First-principles data

Q: What does r2SCAN+rVV10//rev-vdW-DF2 give for MoOCl4* → MoOCl3* + Cl* on Mo(321) precovered with 5.4 Al/nm² (cell cross-section 1.11 nm^2) (remark: the same calculation in rev-vdW-DF2 missed its lab check on clean surfaces' barriers)?
A: The energy of the transition state relative to the gas-phase reactant is -5.61 eV and the energy of the transition state less that on the clean surface, both relative to the gas is 1.92 eV.

Task: estimate the DD-RSH-CAM result for Zr_Ge in Ge4SeS3 (space group P-1, #2) (ordered alloy, Wyckoff position 2i with 2 S and 1 Se neighbors at an average distance of 2.48 Å).
Answer: zero phonon line (electron capture at charge +2) 0.94 eV, relaxation energy (electron capture at charge +2) 0.22 eV, mean phonon energy (electron capture at charge +2) 24 meV, lower bound on the Huang Rhys factor (electron capture at charge +2) 9.0, classical barrier to nonradiative capture (electron capture at charge +2) 0.60 eV and emission peak if radiative (electron capture at charge +2) 0.72 eV

Q: What does HSE06 ΔSCF on r2SCAN+rVV10 geometries give for an N atom (in C2H7InNO; bonded to 2 C and In, and to Zn of the surface) of the adsorbed product of the step O-In(NMe2)2* + H2O → O-In(NMe2)(OH)* + HNMe2 (earlier: In(NMe2)3 monomer binds at O-H and loses NMe2 as HNMe2) on hydroxylated (0001) slab of wurtzite ZnO (bridging OH: 5.6 nm⁻²) (θ = 0.92 nm⁻²) (remark: not checked against measurements; the slab has an unscreened polarization field; the product may have lower forms)?
A: The core-level N 1s binding-energy shift (relative to N bonded to 2 C and In in gaseous In(NMe2)3) is -1.62 eV.

Q: What does PBEsol ΔSCF on r2SCAN+rVV10 geometries give for a Cl atom (in Cl3Ta; bonded to Ta, and to 3 Ta of the surface; one of 2 alike) of reacted TaCl5 (split into Cl3Ta (on Ta) and 2 × Cl (on Ta)) on Ta(110) (clean surface) (θ = 0.81 nm⁻²) (remark: not checked against measurements; other products may be lower)?
A: The core-level Cl 2p3/2 binding-energy shift (relative to Cl bonded to Ta in gaseous TaCl5, a mean over 5 such atoms, after adding the adsorbate-free surface's work function) is -0.85 eV.

Task: estimate the r2SCAN on r2SCAN+rVV10 geometries result for the (010) 180° DW in polar Pca21-phase Hf0.857Y0.071Nb0.071O2 (tetragonal order parameter reversed, polar layers in phase, local symmetry Pbca, one randomly generated arrangement with 168 sites) (remark: not checked against measurements).
Answer: wall energy -33 mJ/m² and mean barrier for the wall to move one step, held flat (with oxygen crossing the cation plane) 277 mJ/m²

Q: What does r²SCAN give for an O atom (bonded to 3 In and 1 Zn; 2.94 Å from the defect) at an O vacancy with one H 2.3 Å away (charge -1; as H on metal; the missing O was bonded to 1 In and 2 Zn; the metals nearest to the vacant site are Zn at 1.5 Å, Zn at 1.6 Å, In at 1.8 Å, In at 3.0 Å and In at 3.7 Å) in amorphous In-Zn oxide (In:Zn = 5:1) (remark: not checked against measurements; a learned potential made the glass; it may ionize in a larger cell; metals trap two of the electrons, and in HSE06 such forms are almost never as stable as charge +1; without the cell's charged background, about 0.2 eV higher per unit of positive charge; with the core hole its sign may differ)?
A: The initial-state O 1s binding-energy shift (relative to its element's mean in the defect-free film) is 0.09 eV and the initial-state O 1s binding-energy shift (relative to the same atom without the defect) is -0.07 eV.

Task: estimate the r²SCAN result for an O atom (bonded to 2 In and 2 Zn; 2.46 Å from the defect) at interstitial H (charge -1; as H on metal; nearest metals Zn at 1.7 Å, Ga at 2.0 Å, In at 2.2 Å, In at 2.3 Å and Zn at 2.9 Å) in amorphous In-Ga-Zn oxide (In:Ga:Zn = 2:3:1) (remark: such values missed their lab check; a learned potential made the glass; usually not the lowest form at this charge).
Answer: quadrupole coupling C_Q of ¹⁷O 1.67 MHz and field-gradient asymmetry η 0.22

Task: estimate the r²SCAN result for gadolinium-doped HfO2 in the polar Pca2_1 phase, Gd on 6.25% of cation sites with compensating V_O on 1.56% of O sites ((001) film, -3% biaxial strain, Hf30Gd2O63 SQS cell, homogeneous polarization switching via the tetragonal phase) (remark: the same calculation in r2SCAN+rVV10 missed its lab check; real films switch at far lower fields).
Answer: intrinsic coercive field from the path's steepest slope (forward) 15.7 MV/cm and intrinsic coercive field from the path's steepest slope (backward) 11.9 MV/cm

Task: estimate the RPBE at r2SCAN's lattice result for the (B_Mg–Al_Mg) defect complex in magnesium oxide (MgO) (charge +2, Cs symmetry, local vibrational mode: the 2nd highest of 4) (remark: its lab check passed, but had no case like this).
Answer: harmonic wavenumber (78-site cell, one k-point) 1120 cm-1

Task: estimate the HISS + one-dimensional multiphonon theory with HSE06 coupling result for Se on Si's site next to interstitial Cl in diamond cubic Si (space group Fd-3m) (net spin 0 μB at charge +1 and 1 μB at charge 0) (remark: it has rearranged away from the named sites; depends on the cell's size; from an extrapolated curve; other routes probably dominate; near or past the s-wave limit, so it only shows fast capture; such values missed their lab check badly, and real capture can be far faster).
Answer: direct multiphonon capture cross-section at 300 K (electron capture at charge +1) 1.3e-13 cm²

Task: estimate the rev-vdW-DF2 result for an ordered monolayer of the phosphonic acid C8H19O3P (R-PO(OH)2 → RPO3H* + ½ H2, R = octyl) on bare Ni(111) (3.21 molecules per nm², 1 per cell) (remark: this kind of calculation missed its lab check).
Answer: monolayer thickness (from the uncoated surface's top atom to the molecules', not counting H) 9.1 Å

Task: estimate the r2SCAN+rVV10 result for the reaction Ti-O + NH3 → Ti-NH2 + H-O of one molecule with one Ti-O bond in a-SrTiO3 (at one 1.92 Å bond picked as typical, with the attacked Ti bonded to 5 O, and the leaving O to 3 Ti and 2 Sr at angles of 84°, 92°, 102° and 114° to the bond, with the molecule beside it, before it reacts) (remark: a learned potential made the glass; other bonds change too).
Answer: distance from the attacked Ti to the leaving O 1.83 Å, distance from the attacked Ti to the molecule's N 2.82 Å, distance from the molecule's N to the transferred H 1.04 Å and distance from the leaving O to the transferred H 2.56 Å

Q: What does HSE06 ΔSCF on r2SCAN+rVV10 geometries give for a surface N atom (bonded to 3 Ga, and to Si of the adsorbate; 0.1 Å above the adsorbate-free surface's top heavy atom) beside reacted SiH(NMe2)3 (split into C4H13N2Si (on Ga and N) and C2H6N (on Ga)) on bare GaN(10-10) (coverage 1.01 per nm²) (remark: its lab check passed, but had no case like this; other products may be lower)?
A: The core-level N 1s binding energy (from the vacuum level of the adsorbate-free surface, calibrated to one measured line) is 402.32 eV and the core-level N 1s binding-energy shift (relative to the substrate's own line) is 0.53 eV.

Q: What does HSE06 ΔSCF give for an N atom (bonded to 3 Si at 1.72 to 1.76 Å; 2.7 Å from the defect's centre; 0.3 Å into the amorphous SiO2 from the interface) at a regular Si-Si bond with added NH (charge 0; 0.8 Å into the Si from the interface) in a stack of nitrided SiO2 on Si(001) (remark: atoms' shifts narrowly missed their lab check; one small model of the interface)?
A: The core-level N 1s binding energy (from the valence band maximum of Si, calibrated to one measured line) is 397.03 eV.

Task: estimate the PBEsol on rescaled r2SCAN geometries result for Cl at a vacancy trap on the B sublattice of zirconium boride (ZrB2) (space group P6/mmm, #191) (remark: not checked against measurements).
Answer: log10 of the vacancies per host atom needed to trap half of the Cl (100 °C) -92.6, log10 of the vacancies per host atom needed to trap half of the Cl (400 °C) -51.7 and log10 of the vacancies per host atom needed to trap half of the Cl (800 °C) -32.8

Task: estimate the r2SCAN+rVV10 result for Zn_6 on α-cristobalite SiO2(101) with 4.9 F/nm² (lowest total energy among the structures sampled, no cluster-surface reaction) (remark: this method missed its lab check; a larger cell may hold a lower, longer shape).
Answer: binding energy per atom against isolated adatoms (positive if bound) 0.31 eV, energy to detach one atom as an isolated adatom 0.32 eV, energy per atom relative to the bulk metal 1.24 eV, binding energy per atom against free atoms (positive if bound) 0.44 eV, energy to split into adsorbed clusters of 4 and 2 atoms 0.58 eV and energy to split into adsorbed clusters of 3 and 3 atoms 1.07 eV

Task: estimate the CCSD(T)//ωB97X-D3(BJ) result for the gas-phase dissociative ionization e⁻ + Sc(OH)(OEt)2 → Sc(OH)(OEt) + OEt⁺ (rearranged) + 2 e⁻ (remark: not checked against measurements).
Answer: thermochemical threshold energy at 0 K 11.37 eV

Task: estimate the r2SCAN+rVV10 result for polar orthorhombic (Pca21) ZrO2 with Al on 12.5% of the cation sites and compensating vacancies on 3.12% of the O sites, with the dopants filling adjacent cation planes in turn, normal to the polar phase's b axis (stress-free, Zr28Al4O62 cell, lowest unconstrained path found for polarization reversal in 32 formula units) (remark: not checked against measurements; the polar phase is strongly distorted).
Answer: switching barrier 86.7 meV per formula unit

Q: What does r²SCAN give for an O atom (bonded to 3 Ga; 3.76 Å from the defect) at an O vacancy (charge 0; the missing O was bonded to 4 Ga; nearest metals Ga at 1.9 Å, Ga at 1.9 Å, Ga at 2.4 Å, Ga at 2.8 Å and Ga at 3.1 Å) in amorphous In-Ga mixed oxide with a molar In-to-Ga ratio of 1:5 (remark: not checked against measurements; a learned potential made the glass; includes a lasting rearrangement of the glass; with the core hole its sign may differ)?
A: The initial-state O 1s binding-energy shift (relative to its element's mean in the defect-free film) is -0.18 eV and the initial-state O 1s binding-energy shift (relative to the same atom without the defect) is -0.05 eV.

Task: estimate the r2SCAN+rVV10 result for (Ga, La) co-doped layered hexagonal AlN with 8.33% Ga and 8.33% La on the cation sites, layers held flat (fully relaxed Al40Ga4La4N48 supercell, one special quasi-random structure) (remark: not checked against measurements).
Answer: energy relative to the wurtzite phase 302.2 meV per formula unit

Q: What does r2SCAN with a full core hole give for an O atom (neighbours Zn at 1.98 Å (which has 4 O), Zn at 2.11 Å (3 O), In at 2.13 Å (6 O), In at 2.16 Å (5 O); 2.82 Å from the defect) at an O vacancy (charge 0; the missing O was bonded to 2 In and 1 Zn; nearest metals Zn at 1.7 Å, In at 1.8 Å, In at 2.3 Å, Ga at 3.2 Å and Ga at 3.2 Å) in non-crystalline InGaZnO4 formed by cooling at 270 kelvin per picosecond (1 eV smearing, energy calibration from the experimental ZnO peak position) (remark: not checked against measurements; a learned potential made the glass)?
A: The peak cross-section of the O K-edge absorption (1st of 3 peaks) is 0.88 Mb, the peak cross-section of the O K-edge absorption (2nd of 3 peaks) is 0.69 Mb and the peak cross-section of the O K-edge absorption (3rd of 3 peaks) is 0.91 Mb.

Task: estimate the LAK on r2SCAN geometries result for a Ga atom (bonded to 4 O at 1.80 to 1.87 Å) in amorphous Ga-Zn mixed oxide with a molar Ga-to-Zn ratio of 1:2 (no defects, quench #7) (remark: such values missed their lab check; a learned potential made the glass).
Answer: quadrupole coupling C_Q of ⁷¹Ga 14.6 MHz

Q: What does HSE06 give for Mn_In in bixbyite In2O3 (space group Ia-3, #206) (In site type: 6 × O at mean 2.19 Å, spin polarization 3 μB at q = +1 and 4 μB at q = 0, metastable minimum used for q = +1) (remark: such barriers missed their lab check, and real ones can be far lower)?
A: The classical capture barrier from the configuration-coordinate curves (electron capture at charge +1) is 0.02 eV and the Marcus capture barrier (electron capture at charge +1) is 0.01 eV.

Q: What does HSE06 give for an O vacancy near the interface of Hf0.5Zr0.5O2/SiO2 on Si(001) (0.1 Å into the amorphous SiO2 from interface 2, the first interface of SiO2 with Hf0.5Zr0.5O2, at a site bonded to 1 Hf + 1 Si + 1 Zr) (remark: one site in one model; shallow levels aren't counted)?
A: The stable charge with the Fermi level at the VBM of Si is 2 e and the stable charge with the Fermi level at the CBM of Si is 0.00 e.